First-principles data

We ran r²SCAN+rVV10 on Hf6CsTe2 in No. 139 and found that its density is 10.57 g/cm³, its energy above competing phases is 77 meV/atom, its cohesive energy is 5.54 eV/atom and its states at Fermi level is 0.74 per eV per atom.
We ran r2SCAN on Ti3AgSe6 in No. 157 (ISPIN = 1) and found that its density is 4.92 g/cm³, its cohesive energy is 4.32 eV/atom and its states at Fermi level is 0.508 per eV per atom.